DFT results

r2SCAN gives a (0 1 1) slab of HgAg2SiSe3S [P1, no. 1] a γ_surf of 0.26 J/m^2.
r2SCAN gives a (11-20) slab of WMg3O6 [R-3, no. 148] a γ_surf of 1.15 J/m^2.
r2SCAN predicts that a (3 1 1) slab of NiPt2Ge [Fmmm, no. 69] (no spin) has a γ_surf of 1.63 J/m^2.
r2SCAN+rVV10 gives a (2 1 1) slab of Heusler GaNbNi2 [Fm-3m, no. 225] (no spin) a γ_surf of 2.44 J/m^2.
r2SCAN predicts that a (1 1 0) slab of Li3NaGeO4 [I4/m, no. 87] has a γ_surf of 0.72 J/m^2.
r2SCAN+U gives a (0001) slab of ilmenite-type manganese metastannate a γ_surf of 0.75 J/m^2.
r2SCAN gives a (1 1 0) slab of GaSr2SbO6 [I4/m, no. 87] a γ_surf of 1.35 J/m^2.
r2SCAN gives the (210) surface of γ-Ge3N4 [Fd-3m] a γ_surf of 2.18 J/m^2.
r2SCAN gives a (2 1 1) slab of AlGa3P4 [I-42m, no. 121] a γ_surf of 1.12 J/m^2.
r2SCAN+rVV10 predicts that a (1 1 0) slab of chalcopyrite lithium gallium ditelluride [I-42d, no. 122] has a γ_surf of 0.43 J/m^2.
r2SCAN gives the (310) surface of Zr3P [P42/n] a γ_surf of 1.88 J/m^2.
r2SCAN predicts that a (1 1 0) slab of AlLa3Te6 [Cmc2_1, no. 36] has a γ_surf of 0.38 J/m^2.
PBEsol gives the (011) surface of Ir2Si [Pnma] a γ_surf of 2.49 J/m^2.
PBEsol gives a (1 1 1) slab of Ti5Si4 [P4_12_12, no. 92] a γ_surf of 2.37 J/m^2.
r2SCAN predicts that the (211) surface of Mg2GeO4 [Imma] has a γ_surf of 1.40 J/m^2.
r2SCAN predicts that a (1 1 1) slab of NiSmSi3 [Cmmm, no. 65] (no spin) has a γ_surf of 1.47 J/m^2.
r2SCAN+rVV10 predicts that a (1 1 1) slab of MgLa3O [Pm-3m, no. 221] has a γ_surf of 1.10 J/m^2.
r2SCAN gives the (211) surface of Zr3SnO8 [P-43m] a γ_surf of 1.39 J/m^2.
r2SCAN+rVV10 gives the (210) surface of ThB12 [Fm-3m] a γ_surf of 3.16 J/m^2.
r2SCAN+rVV10 predicts that a (0 0 1) slab of InHg2AgTe4 [I-42m, no. 121] has a γ_surf of 0.23 J/m^2.
r2SCAN predicts that the (100) surface of Be8Sn7CAs12P4 [P1] (remark: may be polar) has a γ_surf of 0.84 J/m^2.
r2SCAN+U gives a (1 0 -2) slab of V3CaO8 [P2_1/m, no. 11] a γ_surf of 0.60 J/m^2.
r2SCAN gives the (301) surface of GaVO4 [I-4] (remark: may be polar) a γ_surf of 0.82 J/m^2.
r2SCAN gives a (0 0 1) slab of SnCd2GeP4 [I-4, no. 82] a γ_surf of 0.78 J/m^2.
r2SCAN+rVV10 gives a (1 3 -3) slab of CuGe2P3 [Cc, no. 9] a γ_surf of 1.07 J/m^2.
r2SCAN+rVV10 predicts that a (1 1 0) slab of SbPO2F6 [P-1, no. 2] has a γ_surf of 0.15 J/m^2.
r2SCAN gives a (1 0 0) slab of InTi4N [C2/m, no. 12] a γ_surf of 1.91 J/m^2.
r2SCAN predicts that a (1 0 3) slab of SnScO [P4/nmm, no. 129] has a γ_surf of 0.86 J/m^2.
r2SCAN predicts that a (1 1 2) slab of Al2CaSe4 [Fddd, no. 70] has a γ_surf of 0.45 J/m^2.
r2SCAN gives a (1 1 0) slab of lead tetroxide (Pb3O4) [P4_2/mbc, no. 135] a γ_surf of 0.28 J/m^2.
LDA gives the (120) surface of Zn5TeSe4 [I-4] a γ_surf of 0.49 J/m^2.
r2SCAN predicts that a (1 1 2) slab of AlRu2Y2 [Immm, no. 71] has a γ_surf of 1.42 J/m^2.